Simulation summary

When orthorhombic HfZr3Ti4Ge4 (Amm2) (biaxially strained by -1.2% in the (010) plane) is calculated with PBEsol, the N(E) within ~0.4 eV of E_F is 0.893 states/eV per atom, the strain energy is 5.408 meV per atom and the average in-plane normal stress (+ tensile, − compressive) is -3.799 GPa.

When hexagonal Mn3Sn (P63/mmc) is calculated with PBEsol+DMFT, the largest local d moment surviving at long times in the paramagnet is 3.471 Bohr magnetons and the largest unscreened (instantaneous) d-shell local moment is 3.631 Bohr magnetons.

We ran r2SCAN on orthorhombic Ta5VCo10 (Immm) (remark: doubtful: it relaxed to a cell whose proportions differ from the given one's by over 8%) and found that its atomic volume is 13.0 Å³ per atom.

When cubic IrAg7 (Fm-3m) (under an applied pressure of 12 GPa) is calculated with optB86b-vdW, the N(E) within ~0.2 eV of E_F is 0.398 states/eV per atom.